According to r2SCAN+rVV10 with HSE06 band edges, P-4m2 Ga2AsP(100) [zincblende (110)] on F-43m ZnS(110) has a valence-band edge of Ga2AsP above that of ZnS of 1.46 eV and a conduction-band edge of Ga2AsP above that of ZnS of -0.182 eV.

At the r2SCAN+rVV10 with HSE06 band edges level, Rb2O(110) (Fm-3m) covered by CdAs2O6(10-12) (P-31m), fit 4 shows a valence-band edge of CdAs2O6 above that of Rb2O of -2.96 eV and a conduction-band edge of CdAs2O6 above that of Rb2O of -1.48 eV.

At the r2SCAN+rVV10 with HSE06 band edges level, GaN(110) (F-43m) covered by CaZrO3(100) (Pnma) shows a valence-band edge of CaZrO3 above that of GaN of -1.93 eV and a conduction-band edge of CaZrO3 above that of GaN of 0.701 eV.

At the r2SCAN+rVV10 with HSE06 band edges level, ScNiSb(110) (F-43m) covered by BaAgP(10-10) (P6_3/mmc), fit 2 shows a valence-band edge of BaAgP above that of ScNiSb of -0.00736 eV and a conduction-band edge of BaAgP above that of ScNiSb of 0.367 eV.